At the r²SCAN level, CaLa2Mg3 in P4/mmm shows an absorption cross section per unit volume of a small sphere in water from 400 to 700 nm of 23 μm²/μm³ and an absorption cross section per unit volume of a small sphere in water from 700 to 1350 nm of 5.8 μm²/μm³. At the r²SCAN level, Sc3Al5 in Cmcm shows an absorption cross section per unit volume of a small sphere in water from 400 to 700 nm of 18 μm²/μm³ and an absorption cross section per unit volume of a small sphere in water from 700 to 1350 nm of 6.0 μm²/μm³. According to r²SCAN, CaMg₂Cu₃ in P6₃/mmc has an absorption cross section per unit volume of a small sphere in water from 400 to 700 nm of 24 μm²/μm³ and an absorption cross section per unit volume of a small sphere in water from 700 to 1350 nm of 2.8 μm²/μm³. According to r²SCAN, SrIrIn₅ in P4/mmm has an absorption cross section per unit volume of a small sphere in water from 400 to 700 nm of 17 μm²/μm³ and an absorption cross section per unit volume of a small sphere in water from 700 to 1350 nm of 4.0 μm²/μm³. At the r²SCAN level, Hf3Fe2Rh in P4/mmm shows an absorption cross section per unit volume of a small sphere in water from 400 to 700 nm of 12 μm²/μm³ and an absorption cross section per unit volume of a small sphere in water from 700 to 1350 nm of 6.2 μm²/μm³. At the r²SCAN level, ScMgZrAg in P4mm shows an absorption cross section per unit volume of a small sphere in water from 400 to 700 nm of 18 μm²/μm³ and an absorption cross section per unit volume of a small sphere in water from 700 to 1350 nm of 4.1 μm²/μm³. At the r²SCAN level, Fe3Ni in Pm-3n shows an absorption cross section per unit volume of a small sphere in water from 400 to 700 nm of 13 μm²/μm³ and an absorption cross section per unit volume of a small sphere in water from 700 to 1350 nm of 4.5 μm²/μm³. At the r²SCAN level, Nb₄Pt in C2/m shows an absorption cross section per unit volume of a small sphere in water from 400 to 700 nm of 11 μm²/μm³ and an absorption cross section per unit volume of a small sphere in water from 700 to 1350 nm of 2.9 μm²/μm³. According to r²SCAN, BaZnSn in P6₃/mmc has an absorption cross section per unit volume of a small sphere in water from 400 to 700 nm of 15 μm²/μm³ and an absorption cross section per unit volume of a small sphere in water from 700 to 1350 nm of 4.0 μm²/μm³. At the r²SCAN level, YPd3S4 in Pm-3n shows an absorption cross section per unit volume of a small sphere in water from 400 to 700 nm of 14 μm²/μm³ and an absorption cross section per unit volume of a small sphere in water from 700 to 1350 nm of 4.6 μm²/μm³. At the r²SCAN level, LaNiPtSb₂ in P4/nmm shows an absorption cross section per unit volume of a small sphere in water from 400 to 700 nm of 17 μm²/μm³ and an absorption cross section per unit volume of a small sphere in water from 700 to 1350 nm of 6.6 μm²/μm³. At the r²SCAN level, BaAg3 in Pmmn shows an absorption cross section per unit volume of a small sphere in water from 400 to 700 nm of 42 μm²/μm³ and an absorption cross section per unit volume of a small sphere in water from 700 to 1350 nm of 5.1 μm²/μm³. At the r²SCAN level, Ba₂CoIrGa₆ in R3̄m shows an absorption cross section per unit volume of a small sphere in water from 400 to 700 nm of 12 μm²/μm³ and an absorption cross section per unit volume of a small sphere in water from 700 to 1350 nm of 4.1 μm²/μm³. At the r²SCAN level, YRh₅Si₂ in Immm shows an absorption cross section per unit volume of a small sphere in water from 400 to 700 nm of 15 μm²/μm³ and an absorption cross section per unit volume of a small sphere in water from 700 to 1350 nm of 4.7 μm²/μm³. According to r²SCAN, Y₂Ir₅B₂ in R3̄m has an absorption cross section per unit volume of a small sphere in water from 400 to 700 nm of 12 μm²/μm³ and an absorption cross section per unit volume of a small sphere in water from 700 to 1350 nm of 3.8 μm²/μm³. According to r²SCAN, Na₂Cu₂SnS₄ in C2/m has an absorption cross section per unit volume of a small sphere in water from 400 to 700 nm of 9.8 μm²/μm³ and an absorption cross section per unit volume of a small sphere in water from 700 to 1350 nm of 2.4 μm²/μm³. According to r²SCAN, SrMgPd₂Al in I4̄m2 has an absorption cross section per unit volume of a small sphere in water from 400 to 700 nm of 32 μm²/μm³ and an absorption cross section per unit volume of a small sphere in water from 700 to 1350 nm of 3.5 μm²/μm³. At the r²SCAN level, Hf2IrAl3 in P63/mmc shows an absorption cross section per unit volume of a small sphere in water from 400 to 700 nm of 14 μm²/μm³ and an absorption cross section per unit volume of a small sphere in water from 700 to 1350 nm of 5.1 μm²/μm³. According to r²SCAN, ScIr₂Ga₇ in I4/mmm has an absorption cross section per unit volume of a small sphere in water from 400 to 700 nm of 17 μm²/μm³ and an absorption cross section per unit volume of a small sphere in water from 700 to 1350 nm of 6.0 μm²/μm³. At the r²SCAN level, Cu2Ag3Au3 in Immm shows an absorption cross section per unit volume of a small sphere in water from 400 to 700 nm of 34 μm²/μm³ and an absorption cross section per unit volume of a small sphere in water from 700 to 1350 nm of 0.91 μm²/μm³. According to r²SCAN, YCu₁₁Al in C2/m has an absorption cross section per unit volume of a small sphere in water from 400 to 700 nm of 19 μm²/μm³ and an absorption cross section per unit volume of a small sphere in water from 700 to 1350 nm of 2.7 μm²/μm³. At the r²SCAN level, LaY2Al6 in P6/mmm shows an absorption cross section per unit volume of a small sphere in water from 400 to 700 nm of 13 μm²/μm³ and an absorption cross section per unit volume of a small sphere in water from 700 to 1350 nm of 5.0 μm²/μm³. According to r²SCAN, ZrTi2B6 in P6/mmm has an absorption cross section per unit volume of a small sphere in water from 400 to 700 nm of 15 μm²/μm³ and an absorption cross section per unit volume of a small sphere in water from 700 to 1350 nm of 4.4 μm²/μm³. According to r²SCAN, Ga in Cmcm has an absorption cross section per unit volume of a small sphere in water from 400 to 700 nm of 4.1 μm²/μm³ and an absorption cross section per unit volume of a small sphere in water from 700 to 1350 nm of 1.7 μm²/μm³.